Simulation summary

DFT-r2SCAN run on MgSrAsF (space group P4/nmm) finished: ρ_calc = 4.11 g/cm3, formation energy with respect to competing phases = 19 meV per atom, E_coh = 4.11 eV/atom
DFT-HSE06 run on ScSbS3 (space group R-3m) finished: computed E_gap = 1.65 eV
r2SCAN+rVV10 run on Bi6In2Sr5 (space group Pbam) finished: volume per atom = 35.4 Å³ per atom
DFT-PBEsol run on Ru2Bi2O7 (space group Fd-3m) finished: bulk modulus B = 193 GPa
r2SCAN+rVV10 run on Ba2Au17 (space group R-3m), no spin finished: G-modulus = 23.8 GPa, modulus of elasticity = 67.2 GPa
r2SCAN, against HSE06's band edges run on WIn2O6 (space group P2_12_12_1), beryllium interstitial (Be_{i}) finished: trap depth of the deepest defect level, relative to the nearest band edge = 0.73 eV
DFT-r2SCAN run on Co8Si31B (space group Pmm2), no spin finished: formation energy from the elements = -0.08 eV/atom
an optimally tuned hybrid (PBE-based) run on SnAu2BaS4 (space group C222_1) finished: tuned short-range Hartree–Fock exchange fraction = 26.5 %, Wannier function spread (tuning orbital) = 2.42 Å²
r2SCANh run on ScBiTe3 (space group R3m) finished: computed lowest direct bandgap = 1.67 eV, ρ_calc = 6.38 g/cm3, formation energy with respect to competing phases = 25 meV per atom
DFT-r2SCAN run on ordered Ta0.75Nb0.25C (space group P-6m2) finished: formation energy from the elements = -0.68 eV/atom
DFT-r2SCAN run on Th5Ge3 (space group P63/mcm) finished: G-modulus = 42 GPa, modulus of elasticity = 108 GPa
DFT-r2SCAN run on Rh4Mg3As (space group Im-3m) finished: ρ_calc = 8.20 g/cm3, formation energy with respect to competing phases = -3 meV per atom, E_coh = 4.32 eV/atom, electronic density of states at the Fermi level N(EF) = 0.24 per eV per atom
r2SCAN+rVV10 run on A15 AlNb3 (space group Pm-3n) finished: ρ_calc = 7.34 g/cm3, formation energy with respect to competing phases = 39 meV per atom, E_coh = 6.23 eV/atom, electronic density of states at the Fermi level N(EF) = 1.62 per eV per atom [experiment: density = 7.3 g/cm³ (A15)]
DFT-r2SCAN run on HgIr2Tb2 (space group Immm) finished: ρ_calc = 14.01 g/cm3, electronic density of states at the Fermi level N(EF) = 0.584 per eV per atom
DFT-r2SCAN run on OsWV2 (space group Fm-3m), (110) face finished: electron work function = 4.85 eV
r2SCAN+rVV10 run on In2Mg2Te5 (space group C2) finished: volume per atom = 34.9 Å³ per atom
r2SCAN+rVV10 run on chalcopyrite SnBeP2 finished: formation energy from the elements = -0.30 eV/atom
DFT-r2SCAN run on Ga5Rh3Er2 (space group Ibam), (101) face finished: energy of hydrogen adsorption with the regularized-restored SCAN (r²SCAN) functional = -0.53 eV, energy of sulfur adsorption with the regularized-restored SCAN (r²SCAN) functional = -1.932 eV, r²SCAN adsorption energy difference ΔE_H* − ΔE_S* = 1.40 eV
G0W0 with spin-orbit coupling run on ZrPbO4 (space group P2/c) finished: computed E_gap = 3.39 eV
DFT-HSE06 run on VBe15O16 (space group P1) finished: computed E_gap = 3.15 eV
HSE06, as a correction to r2SCAN+rVV10 run on BiInO4 (space group Cmmm), (010) surface finished: HSE06 ionization potential = 8.75 eV, EA (HSE06, most stable surface) = 7.65 eV
DFT-r2SCAN run on InZnAgSe3 (space group Cm) finished: ρ_calc = 5.55 g/cm3, formation energy with respect to competing phases = 19 meV per atom, E_coh = 3.01 eV/atom
r2SCAN+rVV10 run on Sr3Al2As4 (space group C2/c), (100) surface finished: surface formation energy = 0.75 J/m2
r2SCANh run on Sc15In16SbO48 (space group R3), no spin finished: computed E_gap = 2.67 eV